Computed values

CsKGa2S4 in I422 by optB88-vdW (remark: doubtful: it includes the strain energy of another functional's geometry) => energy of mixing ΔE_mix (reference states: KGaS2 and CsGaS2, both in space group I4/mcm) 11.48 meV per atom